We ran HSE06 (partly with r²SCAN force constants) + T-matrix and Boltzmann transport on Ta on Si's site in diamond cubic Si (Fd-3m) (neutral, 1 unpaired electron, 1e20 defects/cm³, 300 K, relaxation-time approximation) (remark: the same calculation in r2SCAN missed its lab check; leaves out scattering by the defect's spin or reorientation; rough, as its electronic state depends on the k-points) and found that its frequency up to which the spectral thermal conductivity integrates to 50% of κ_lat is 3.1 THz and its phonon MFP Λ at κ_cum/κL = 50% is 77 nm.

When a Sn atom occupying a P lattice site (Sn_P) in cubic aluminium phosphide (-1 charge state, 1 × 10²⁰ defects per cm³, at 300 K within the relaxation time approximation, excluding scattering by free carriers) is calculated with HSE06 (partly with r²SCAN force constants) + T-matrix and Boltzmann transport (remark: the same calculation in r2SCAN missed its lab check on dopants that give free carriers; the defect's scattering is probably a little low), the frequency up to which the spectral thermal conductivity integrates to 50% of κ_lat is 3.6 THz and the phonon MFP Λ at κ_cum/κL = 50% is 93 nm.

When a W atom occupying a B lattice site (W_B) in zinc-blende boron phosphide (-1 charge state, 1 × 10²⁰ defects per cm³, at 300 K within the relaxation time approximation, excluding scattering by free carriers) is calculated with HSE06 (partly with r²SCAN force constants) + T-matrix and Boltzmann transport (remark: the same calculation in r2SCAN missed its lab check on dopants that give free carriers; from a small supercell, whose images affect the defect strongly), the frequency up to which the spectral thermal conductivity integrates to 50% of κ_lat is 6.4 THz and the phonon MFP Λ at κ_cum/κL = 50% is 75 nm.

When Sc on Si's site in 4H-SiC (P63mc) (4H polytype, quasi-cubic (k) Si site, charge -1, no free-carrier scattering, 1e20 defects/cm³, 300 K, relaxation-time approximation) is calculated with PBEsol (partly with r²SCAN force constants) + T-matrix and Boltzmann transport (remark: the same calculation in r2SCAN missed its lab check on dopants that give free carriers; the defect's scattering is probably a little low; from a small supercell, whose images affect the defect strongly), the frequency up to which the spectral thermal conductivity integrates to 50% of κ_lat is 2.9 THz and the phonon MFP Λ at κ_cum/κL = 50% is 1200 nm.

We ran PBEsol (partly with r²SCAN force constants) + T-matrix and Boltzmann transport on Pt on C's site in C (Fd-3m) (charge +2, no free-carrier scattering, 1e20 defects/cm³, 300 K, relaxation-time approximation) (remark: the same calculation in r2SCAN missed its lab check on dopants that give free carriers; from a small supercell, whose images affect the defect strongly) and found that its frequency up to which the spectral thermal conductivity integrates to 50% of κ_lat is 13 THz and its phonon MFP Λ at κ_cum/κL = 50% is 160 nm.

We ran PBEsol (partly with r²SCAN force constants) + T-matrix and Boltzmann transport on an Y atom occupying a Si lattice site (Y_Si) in beta-silicon nitride (#176) (-1 charge state, 1 × 10²⁰ defects per cm³, at 300 K within the relaxation time approximation, excluding scattering by free carriers) (remark: the same calculation in r2SCAN missed its lab check on dopants that give free carriers; the defect's scattering is probably a little low; this method makes the pure crystal's conductivity far too high) and found that its frequency up to which the spectral thermal conductivity integrates to 50% of κ_lat is 4.7 THz and its phonon MFP Λ at κ_cum/κL = 50% is 38 nm.

When a Ce atom occupying an Al lattice site (Ce_Al) in wurtzite aluminum nitride (#186) (+1 charge state, 1 × 10²⁰ defects per cm³, at 300 K within the relaxation time approximation, excluding scattering by free carriers) is calculated with r²SCAN + T-matrix and Boltzmann transport (remark: this method missed its lab check on dopants that give free carriers; the defect's scattering is probably a little low), the frequency up to which the spectral thermal conductivity integrates to 50% of κ_lat is 6.9 THz and the phonon MFP Λ at κ_cum/κL = 50% is 53 nm.

We ran PBEsol (partly with r²SCAN force constants) + T-matrix and Boltzmann transport on a Sn atom occupying an Al lattice site (Sn_Al) in alpha-aluminium oxide (#167) (+1 charge state, 1 × 10²⁰ defects per cm³, at 300 K within the relaxation time approximation, excluding scattering by free carriers) (remark: the same calculation in r2SCAN missed its lab check on dopants that give free carriers; the defect's scattering is probably a little low) and found that its frequency up to which the spectral thermal conductivity integrates to 50% of κ_lat is 4.3 THz and its phonon MFP Λ at κ_cum/κL = 50% is 37 nm.

We ran HSE06 (partly with r²SCAN force constants) + T-matrix and Boltzmann transport on a Mo atom occupying an In lattice site (Mo_In) in bixbyite indium sesquioxide (1 × 10²⁰ cm⁻³ defects in the +3 charge state on C2 indium sites, relaxation time approximation at 300 K, excluding phonon scattering by free carriers) (remark: the same calculation in r2SCAN missed its lab check on dopants that give free carriers; the defect's scattering is probably a little low) and found that its frequency up to which the spectral thermal conductivity integrates to 50% of κ_lat is 1.2 THz and its phonon MFP Λ at κ_cum/κL = 50% is 160 nm.

When a Cl atom occupying an O lattice site (Cl_O) in B1 magnesia (+1 charge state, 1 × 10²⁰ defects per cm³, at 300 K within the relaxation time approximation, excluding scattering by free carriers) is calculated with PBEsol (partly with r²SCAN force constants) + T-matrix and Boltzmann transport (remark: the same calculation in r2SCAN missed its lab check on dopants that give free carriers; the defect's scattering is probably a little low), the frequency up to which the spectral thermal conductivity integrates to 50% of κ_lat is 5.5 THz and the phonon MFP Λ at κ_cum/κL = 50% is 37 nm.

When the P vacancy in zinc-blende indium(III) phosphide (+1 charge state, 1 × 10²⁰ defects per cm³, at 300 K within the relaxation time approximation, excluding scattering by free carriers) is calculated with HSE06 (partly with r²SCAN force constants) + T-matrix and Boltzmann transport (remark: the same calculation in r2SCAN missed its lab check on dopants that give free carriers; the defect's scattering is probably a little low; a lower structure may have been missed; this charge state may not be the stable one), the frequency up to which the spectral thermal conductivity integrates to 50% of κ_lat is 0.71 THz and the phonon MFP Λ at κ_cum/κL = 50% is 660 nm.

When an Au atom occupying a Zn lattice site (Au_Zn) in wurtzite zinc(II) oxide (#186) (RTA at 300 K, 1×10²⁰ cm⁻³ defects in the -1 charge state, Au displaced from the lattice site on relaxation, without phonon–carrier scattering) is calculated with r²SCAN + T-matrix and Boltzmann transport (remark: this method missed its lab check on dopants that give free carriers; the defect's scattering is probably a little low), the frequency up to which the spectral thermal conductivity integrates to 50% of κ_lat is 2.5 THz and the phonon MFP Λ at κ_cum/κL = 50% is 30 nm.

When a vanadium atom occupying a Si lattice site in zinc-blende GeSi (#216) (ordered structure, charge state -1, 2 unpaired electrons, phonon-carrier scattering neglected, defect concentration 1×10²⁰ cm⁻³, T = 300 K, RTA) is calculated with HSE06 (partly with r²SCAN force constants) + T-matrix and Boltzmann transport (remark: the same calculation in r2SCAN missed its lab check on dopants that give free carriers; leaves out scattering by the defect's spin or reorientation; from a small supercell, whose images affect the defect strongly; the real, disordered material conducts heat much less well), the frequency up to which the spectral thermal conductivity integrates to 50% of κ_lat is 1.4 THz and the phonon MFP Λ at κ_cum/κL = 50% is 750 nm.

When a N atom occupying an O lattice site (N_O) in rutile stannic oxide (-1 charge state, 1 × 10²⁰ defects per cm³, at 300 K within the relaxation time approximation, excluding scattering by free carriers) is calculated with r²SCAN + T-matrix and Boltzmann transport (remark: this method missed its lab check on dopants that give free carriers; the defect's scattering is probably a little low), the frequency up to which the spectral thermal conductivity integrates to 50% of κ_lat is 3.0 THz and the phonon MFP Λ at κ_cum/κL = 50% is 81 nm.

When the O vacancy in ZnInGaO4 (indium gallium zinc oxide) (#160) (ordered structure, O site coordinated by 1 Ga and 3 Zn, neutral charge state, defect concentration 1×10²⁰ cm⁻³, 300 K, RTA) is calculated with r²SCAN + T-matrix and Boltzmann transport (remark: this method missed its lab check; the real, disordered material conducts heat much less well; a lower structure may have been missed; this charge state may not be the stable one), the frequency up to which the spectral thermal conductivity integrates to 50% of κ_lat is 1.3 THz and the phonon MFP Λ at κ_cum/κL = 50% is 230 nm.

We ran r²SCAN + T-matrix and Boltzmann transport on a Cr atom occupying a Ga lattice site (Cr_Ga) in monoclinic gallia (octahedral Ga site, neutral, 3 unpaired electrons, 1e20 defects/cm³, 300 K, relaxation-time approximation) (remark: this method missed its lab check; leaves out scattering by the defect's spin or reorientation) and found that its frequency up to which the spectral thermal conductivity integrates to 50% of κ_lat is 2.3 THz and its phonon MFP Λ at κ_cum/κL = 50% is 83 nm.

We ran r²SCAN + T-matrix and Boltzmann transport on a C atom occupying an In lattice site (C_In) in zinc-blende indium(III) arsenide (#216) (+1 charge state, 1 × 10²⁰ defects per cm³, at 300 K within the relaxation time approximation, excluding scattering by free carriers) (remark: this method missed its lab check on dopants that give free carriers; the defect's scattering is probably a little low; the host's gap nearly or wholly closes in this functional) and found that its frequency up to which the spectral thermal conductivity integrates to 50% of κ_lat is 0.93 THz and its phonon MFP Λ at κ_cum/κL = 50% is 430 nm.

We ran r²SCAN + Boltzmann transport (3- and 4-phonon and isotope scattering) on zinc-blende ZnSe (T = 300 K, BTE-RTA) and found that its frequency up to which the spectral thermal conductivity integrates to 10% of κ_lat is 0.46 THz, its frequency up to which the spectral thermal conductivity integrates to 50% of κ_lat is 1.5 THz and its frequency up to which the spectral thermal conductivity integrates to 90% of κ_lat is 3.1 THz.

When an interstitial Fe atom (Fe_i) in zinc-blende gallium(III) arsenide (within the relaxation time approximation at 300 K, 1 × 10^20 defects per cm^3, each with charge +1 and 3 unpaired electrons, no scattering by free carriers) is calculated with r²SCAN + T-matrix and Boltzmann transport (remark: this method missed its lab check on dopants that give free carriers; the defect's scattering is probably a little low; leaves out scattering by the defect's spin or reorientation), the frequency up to which the spectral thermal conductivity integrates to 50% of κ_lat is 1.9 THz and the phonon MFP Λ at κ_cum/κL = 50% is 97 nm.

When an interstitial H atom (H_i) in wurtzite beryllia (-1 charge state, 1 × 10²⁰ defects per cm³, at 300 K within the relaxation time approximation, excluding scattering by free carriers) is calculated with r²SCAN + T-matrix and Boltzmann transport (remark: this method missed its lab check on dopants that give free carriers; the defect's scattering is probably a little low), the frequency up to which the spectral thermal conductivity integrates to 50% of κ_lat is 7.2 THz and the phonon MFP Λ at κ_cum/κL = 50% is 71 nm.

When a Na atom occupying a Ga lattice site (Na_Ga) in wurtzite gallium(III) nitride (#186) (-2 charge state, 1 × 10²⁰ defects per cm³, at 300 K within the relaxation time approximation, excluding scattering by free carriers) is calculated with HSE06 (partly with r²SCAN force constants) + T-matrix and Boltzmann transport (remark: the same calculation in r2SCAN missed its lab check on dopants that give free carriers; the defect's scattering is probably a little low), the frequency up to which the spectral thermal conductivity integrates to 50% of κ_lat is 2.3 THz and the phonon MFP Λ at κ_cum/κL = 50% is 620 nm.

When interstitial C in BN (F-43m) (charge +1, 1 unpaired electron, no free-carrier scattering, 1e20 defects/cm³, 300 K, relaxation-time approximation) is calculated with r²SCAN + T-matrix and Boltzmann transport (remark: this method missed its lab check on dopants that give free carriers; the defect's scattering is probably a little low; leaves out scattering by the defect's spin or reorientation), the frequency up to which the spectral thermal conductivity integrates to 50% of κ_lat is 6.3 THz and the phonon MFP Λ at κ_cum/κL = 50% is 460 nm.

We ran HSE06 (partly with r²SCAN force constants) + T-matrix and Boltzmann transport on a H atom occupying an As lattice site (H_As) in cubic aluminum arsenide (1×10²⁰ cm⁻³ neutral defects, hydrogen relaxed off-site into a vacancy–interstitial-like configuration, at 300 K in the relaxation time approximation) (remark: the same calculation in r2SCAN missed its lab check) and found that its frequency up to which the spectral thermal conductivity integrates to 50% of κ_lat is 1.5 THz and its phonon MFP Λ at κ_cum/κL = 50% is 290 nm.

When a Sb atom occupying an In lattice site (Sb_In) in wurtzite indium(III) nitride (#186) (+2 charge state, 1 × 10²⁰ defects per cm³, at 300 K within the relaxation time approximation, excluding scattering by free carriers) is calculated with PBEsol (partly with r²SCAN force constants) + T-matrix and Boltzmann transport (remark: the same calculation in r2SCAN missed its lab check on dopants that give free carriers; the defect's scattering is probably a little low; the host's gap nearly or wholly closes in this functional), the frequency up to which the spectral thermal conductivity integrates to 50% of κ_lat is 1.9 THz and the phonon MFP Λ at κ_cum/κL = 50% is 270 nm.

When a N atom occupying an O lattice site (N_O) in monoclinic hafnium dioxide (#14) (3-fold O site, q = -1, 1e20 cm⁻³ defects, no phonon-carrier scattering, relaxation time approximation at 300 K) is calculated with r²SCAN + T-matrix and Boltzmann transport (remark: this method missed its lab check on dopants that give free carriers; the defect's scattering is probably a little low; the host's anharmonic force constants fit less well than usual), the frequency up to which the spectral thermal conductivity integrates to 50% of κ_lat is 2.3 THz and the phonon MFP Λ at κ_cum/κL = 50% is 41 nm.

We ran HSE06 (partly with r²SCAN force constants) + T-matrix and Boltzmann transport on Zn on Cd's site in zinc-blende CdTe (F-43m) (neutral, 1e20 defects/cm³, 300 K, relaxation-time approximation) (remark: the same calculation in r2SCAN missed its lab check; a lower structure may have been missed; this charge state may not be the stable one) and found that its frequency up to which the spectral thermal conductivity integrates to 50% of κ_lat is 0.71 THz and its phonon MFP Λ at κ_cum/κL = 50% is 180 nm.